DFT results

Q: What does scalar-relativistic CCSD(T) give for an isolated system of one neutral carbon atom and one neutral copper atom (lowest-energy state found, zero impact parameter, as a function of c.m. collision energy) (remark: not checked against measurements)?
A: The distance of closest approach r_0 at E = 1 eV is 1.351 angstrom, the distance of closest approach r_0 at E = 3 eV is 1.273 angstrom, the distance of closest approach r_0 at E = 10 eV is 1.120 angstrom, the distance of closest approach r_0 at E = 30 eV is 0.925 angstrom, the distance of closest approach r_0 at E = 100 eV is 0.703 angstrom and the distance of closest approach r_0 at E = 300 eV is 0.528 angstrom.

Task: estimate the scalar-relativistic Hartree-Fock result for an isolated pair of neutral Sb and Lu atoms (lowest electronic state found, head-on collision, by centre-of-mass energy) (remark: not checked against measurements).
Answer: distance of closest approach r_0 at E = 1000 eV 0.736 angstrom and distance of closest approach r_0 at E = 3000 eV 0.541 angstrom

Task: estimate the scalar-relativistic Hartree-Fock result for an isolated system of one neutral titanium atom and one neutral mercury atom (lowest-energy state found, zero impact parameter, as a function of c.m. collision energy) (remark: not checked against measurements).
Answer: distance of closest approach r_0 at E = 3 eV 2.182 angstrom, distance of closest approach r_0 at E = 10 eV 1.796 angstrom, distance of closest approach r_0 at E = 30 eV 1.464 angstrom, distance of closest approach r_0 at E = 100 eV 1.134 angstrom, distance of closest approach r_0 at E = 300 eV 0.880 angstrom and distance of closest approach r_0 at E = 1000 eV 0.647 angstrom

Q: What does scalar-relativistic r2SCAN give for an isolated system of one neutral krypton atom and one neutral ruthenium atom (lowest-energy state found, zero impact parameter, as a function of c.m. collision energy) (remark: not checked against measurements)?
A: The distance of closest approach r_0 at E = 1 eV is 2.297 angstrom, the distance of closest approach r_0 at E = 3 eV is 1.973 angstrom, the distance of closest approach r_0 at E = 10 eV is 1.688 angstrom, the distance of closest approach r_0 at E = 30 eV is 1.423 angstrom, the distance of closest approach r_0 at E = 100 eV is 1.142 angstrom and the distance of closest approach r_0 at E = 300 eV is 0.901 angstrom.

Q: What does scalar-relativistic Hartree-Fock give for an isolated pair of neutral Mn and Ag atoms (lowest electronic state found, head-on collision, by centre-of-mass energy) (remark: not checked against measurements)?
A: The distance of closest approach r_0 at E = 1 eV is 2.178 angstrom, the distance of closest approach r_0 at E = 3 eV is 1.956 angstrom, the distance of closest approach r_0 at E = 10 eV is 1.663 angstrom, the distance of closest approach r_0 at E = 30 eV is 1.391 angstrom, the distance of closest approach r_0 at E = 100 eV is 1.072 angstrom and the distance of closest approach r_0 at E = 300 eV is 0.822 angstrom.

Q: What does scalar-relativistic r2SCAN give for an isolated system of one neutral chlorine atom and one neutral rhodium atom (lowest-energy state found, zero impact parameter, as a function of c.m. collision energy) (remark: not checked against measurements)?
A: The distance of closest approach r_0 at E = 1000 eV is 0.557 angstrom and the distance of closest approach r_0 at E = 3000 eV is 0.3813 angstrom.

Task: estimate the scalar-relativistic LDA result for an isolated pair of neutral V and Sr atoms (lowest electronic state found, head-on collision, by centre-of-mass energy) (remark: not checked against measurements).
Answer: distance of closest approach r_0 at E = 1 eV 1.908 angstrom, distance of closest approach r_0 at E = 3 eV 1.766 angstrom, distance of closest approach r_0 at E = 10 eV 1.545 angstrom, distance of closest approach r_0 at E = 30 eV 1.311 angstrom, distance of closest approach r_0 at E = 100 eV 1.041 angstrom and distance of closest approach r_0 at E = 300 eV 0.807 angstrom

Q: What does scalar-relativistic MP2 give for an isolated pair of neutral Br and Mo atoms (lowest electronic state found, head-on collision, by centre-of-mass energy) (remark: not checked against measurements)?
A: The distance of closest approach r_0 at E = 1 eV is 1.858 angstrom, the distance of closest approach r_0 at E = 3 eV is 1.784 angstrom, the distance of closest approach r_0 at E = 10 eV is 1.626 angstrom, the distance of closest approach r_0 at E = 30 eV is 1.408 angstrom, the distance of closest approach r_0 at E = 100 eV is 1.136 angstrom and the distance of closest approach r_0 at E = 300 eV is 0.885 angstrom.